DFT results

ωB97X-D3(BJ) gives the transition state for conversion of TiCl4 and CH3SH into Ti(CH3S)Cl3 and HCl by homogeneous vapor-phase protonolysis (singlet PES) a magnitude of the imaginary frequency of 429 cm-1 and a total Hirshfeld charge on the first reactant's atoms of -0.13 e. ωB97X-D3(BJ) predicts that the transition state of the gas-phase ligand exchange Ir(acac)(cod) + BCl3 → Ir(cod)Cl + BCl2OC(CH3)(CHC(CH3)(O)) (singlet path, step 2 of 2; acac: acetylacetonate, cod: 1,5-cyclooctadiene) has a magnitude of the imaginary frequency of 110 cm-1 and a total Hirshfeld charge on the first reactant's atoms of 0.24 e.